DFT results

At the PET-OMat-S (machine-learned potential) level, Co4AgAl5 (space group P4/mmm, #123) shows a heat of formation of -0.50 eV atom⁻¹. At the r²SCAN+rVV10 level, Mg2Ac4Ni2O11N (space group Pm, #6) (close pair) (remark: doubtful: it includes the strain energy of another functional's geometry) shows a pair binding energy (negative = bound) of -2.413 eV. According to PBEsol+DMFT, the (100) surface of PrTiGe (space group P4/nmm) (4.0 Å film) has a largest local d moment surviving at long times in the paramagnet of 0.578 μ_B, an instantaneous d-shell moment (maximum over sites) of 1.731 μ_B and an effective mass enhancement of 1.337. According to PBEsol, Ta2V2GaGe (space group C2/m, #12) has an isotropic aggregate V_S of 3.052 km/s and a Θ_D (elastic) of 412.3 K. According to HSE06, a neutral N vacancy (3-fold site) in RbLaSiC4N8 (space group I-4) (30-atom cell) has a theoretical maximum bandgap in the neighbourhood of the Fermi energy of 3.106 eV, a theoretical HOMO-LUMO gap of 1.641 eV, a total spin moment per cell of 1 μ_B and a maximum spin magnetic moment on a single atom of 0.203 μ_B. At the HSE06 level, a (100) film of ZrMnPt2 (about 8 Å thick) shows a work function φ of 4.22 eV. According to PBEsol+D3(BJ)-ATM, a film with its surfaces parallel to the (100) planes of Zr2AlSi2 (about 8 Å thick (on the ordered crystal's own axes), with Sn for the outermost Al) has a work function φ of 4.26 eV. At the HSE06 level, the (100) face of Ti4NbN4 (space group I4/m, #87) (6.7 Å film) (remark: doubtful: it includes the strain energy of another functional's geometry) shows a γ_surf of 2.42 J m⁻². According to WC, the (010) face of GaAl4P4As (space group Cm, #8) (5.8 Å film) has a conduction band minimum below the vacuum level of 4.99 eV. At the HISS level, a neutral La vacancy in Ca2LaN2 (space group R-3m) (35-atom cell) shows a DOS near E_F (about ±0.4 eV) of 0.147 states/eV per atom. At the HISS level, Y2PdAg (space group P4/mmm) shows a DOS near E_F (about ±0.2 eV) of 0.613 states/eV per atom and an average electron speed at the Fermi level of 6.221 10⁵ m/s. According to PBEsol, F substituting for O (site 4 of 5) in Li2UMo2O10 (space group P-1) (10% F) has a total spin moment per cell of 1 μ_B and a maximum spin magnetic moment on a single atom of 0.305 μ_B. According to MACE-MPA-0 (machine-learned potential), nitrogen-site arsenic in Ga3AlN3P (space group R3m, #160) (1 in 12) has a substitution energy E_sub of 1.07 eV. At the MACE-MPA-0 (machine-learned potential) level, FePt2Pd2Ni3 (space group P2/m, #10) shows a bulk modulus B_0 of 199 GPa. According to HSE06, scandium-site hafnium in Sc2ZrCo3 (space group P4/mmm, #123) (1 in 8) has a DOS near E_F (about ±0.4 eV) of 0.379 states/eV per atom, a spin polarisation of the electronic states near the Fermi level of 20.20 %, a total spin moment per cell of 6.238 μ_B and a maximum spin magnetic moment on a single atom of 1.594 μ_B. At the PBEsol+SOC level, the (110) surface of MgTaRh2 (space group P4/mmm) (10.7 Å film) shows a γ_surf of 2.01 J m⁻².